Calculated properties

| Compound | Space group | Case | Method | Remark | Result |
|---|---|---|---|---|---|
| monoclinic HfO2 | P21/c | N on O's site next to N on O's site, on the O site with 3 Hf neighbours at a mean 2.08 Å and the O site with 3 Hf neighbours at a mean 2.08 Å, net spin 1 μB at charge +3 and 2 μB at charge +2, in a metastable form at charge +3 | DFT-HSE06 | it has rearranged away from the named sites; the spin is unsure; the host also self-traps holes; such energies were too low in their lab check | vertical emission energy for radiative capture of a hole by the defect in charge state +2 0.60 eV; vertical optical transition energy for hole ionization at q = +3 3.28 eV |
| ordered Hf0.5Zr0.5O2 | Pc | Al replacing Zr (Al_{Zr}), total magnetic moment 1 μB for q = 0 and 0 μB for q = -1 | DD-r2SCAN | the same atoms are lower as another defect; the host also self-traps holes; such values missed their lab check | vertical emission energy for radiative capture of a hole by the defect in charge state -1 0.09 eV; vertical optical transition energy for hole ionization at q = 0 3.01 eV |
| zincblende SiC | - | Pt replacing Si (Pt_{Si}), total magnetic moment 0 μB for q = +2 and 1 μB for q = +1 | DFT-HSE06 | the same atoms are lower as another defect; such energies were too low in their lab check | vertical emission energy for radiative electron capture at charge state +2 1.24 eV; E_abs for electron photoemission to the conduction band from q = +1 (vertical) 1.82 eV; vertical emission energy for radiative capture of a hole by the defect in charge state +1 0.40 eV; vertical optical transition energy for hole ionization at q = +2 0.99 eV |
| Si | - | Zn–Si defect pair (Zn_{Si}–Si_{i}), total magnetic moment 0 μB for q = +2 and 1 μB for q = +1 | DFT-HSE06 | it has rearranged away from the named sites; such energies were too low in their lab check | vertical emission energy for radiative electron capture at charge state +2 0.81 eV; E_abs for electron photoemission to the conduction band from q = +1 (vertical) 0.83 eV; vertical emission energy for radiative capture of a hole by the defect in charge state +1 0.31 eV; vertical optical transition energy for hole ionization at q = +2 0.33 eV |